Computed values

bulk solid Ga2Cl4H2, molecular crystal, space group C2/c, 2 formula units per primitive cell; r2SCAN+rVV10//rev-vdW-DF2 (remark: the same calculation in rev-vdW-DF2 missed its lab check on differences between like compounds; melting and decomposition are ignored; a very soft mode may overstate the entropy and pressure); log10 of the vapor pressure in Pa at -25 °C: -2.0; log10 of the vapor pressure in Pa at 25 °C: 0.9; log10 of the vapor pressure in Pa at 75 °C: 3.0; temperature for a sublimation pressure of 1 Torr: 326 K
solid C4H11ClSi (SMILES C[Si](C)(C)CCl), molecular crystal, space group Pna21, 4 formula units per primitive cell; r2SCAN-D4//rev-vdW-DF2 (remark: the same calculation in rev-vdW-DF2 missed its lab check on differences between like compounds; melting and decomposition are ignored); log10 of the vapor pressure in Pa at -75 °C: 1.5; log10 of the vapor pressure in Pa at -25 °C: 4.1; log10 of the vapor pressure in Pa at 25 °C: 5.9; temperature for a sublimation pressure of 1 Torr: 208 K
solid C9H27PSi3 (SMILES C[Si](C)(C)P([Si](C)(C)C)[Si](C)(C)C), molecular crystal, space group P21/c, 4 formula units per primitive cell; rev-vdW-DF2 (remark: this method missed its lab check on differences between like compounds; melting and decomposition are ignored; this functional's sublimation energies depend on the pseudopotentials); log10 of the vapor pressure in Pa at 25 °C: -0.4; log10 of the vapor pressure in Pa at 75 °C: 1.9; log10 of the vapor pressure in Pa at 125 °C: 3.6; temperature for a sublimation pressure of 1 Torr: 354 K
solid Sb2Cl10 (SMILES [Cl][Sb-]1([Cl])([Cl])([Cl])[Cl+][Sb-]([Cl])([Cl])([Cl])([Cl])[Cl+]1), molecular crystal, space group P21/c, 4 formula units per primitive cell; r2SCAN+rVV10//rev-vdW-DF2 (remark: the same calculation in rev-vdW-DF2 missed its lab check on differences between like compounds; melting and decomposition are ignored); log10 of the vapor pressure in Pa at -25 °C: -0.7; log10 of the vapor pressure in Pa at 25 °C: 1.9; log10 of the vapor pressure in Pa at 75 °C: 3.8; temperature for a sublimation pressure of 1 Torr: 302 K
solid Cu(C7H11N2)(C5H12Si) (C7H11N2 has SMILES CC([NH-])=CC1=NCCC1, C5H12Si has SMILES C=C[Si](C)(C)C), molecular crystal, space group P21/c, 4 formula units per primitive cell; rev-vdW-DF2 (remark: this method missed its lab check on differences between like compounds; melting and decomposition are ignored; this method overstates metal-organics' vapor pressures, on average over tenfold; this functional's sublimation energies depend on the pseudopotentials); log10 of the vapor pressure in Pa at 25 °C: -1.7; log10 of the vapor pressure in Pa at 50 °C: -0.2; log10 of the vapor pressure in Pa at 100 °C: 2.1; log10 of the vapor pressure in Pa at 150 °C: 3.9; temperature for a sublimation pressure of 1 Torr: 373 K
bulk solid MoOF4, chain structure, space group P21/c, 8 formula units per primitive cell; PBE0-D4//rev-vdW-DF2 (remark: the same calculation in rev-vdW-DF2 missed its lab check on differences between like compounds; melting and decomposition are ignored); log10 of the vapor pressure in Pa at -75 °C: -1.8; log10 of the vapor pressure in Pa at -25 °C: 1.5; log10 of the vapor pressure in Pa at 25 °C: 3.7; temperature for a sublimation pressure of 1 Torr: 261 K
solid Hf(C5H5)2(CH3Se)2 (CH3Se has SMILES C[Se-]), molecular crystal, space group P41212, 4 formula units per primitive cell; r2SCAN+rVV10//rev-vdW-DF2 (remark: the same calculation in rev-vdW-DF2 missed its lab check on differences between like compounds; melting and decomposition are ignored); log10 of the vapor pressure in Pa at 25 °C: -5.9; log10 of the vapor pressure in Pa at 150 °C: 0.5; log10 of the vapor pressure in Pa at 200 °C: 2.1; log10 of the vapor pressure in Pa at 250 °C: 3.3; temperature for a sublimation pressure of 1 Torr: 475 K
solid Cr(C6H6)(CO)3, molecular crystal, space group P21/m, 2 formula units per primitive cell; r2SCAN+rVV10//rev-vdW-DF2 (remark: the same calculation in rev-vdW-DF2 missed its lab check on differences between like compounds; melting and decomposition are ignored); log10 of the vapor pressure in Pa at 25 °C: -3.0; log10 of the vapor pressure in Pa at 50 °C: -1.6; log10 of the vapor pressure in Pa at 100 °C: 0.6; log10 of the vapor pressure in Pa at 150 °C: 2.3; temperature for a sublimation pressure of 1 Torr: 418 K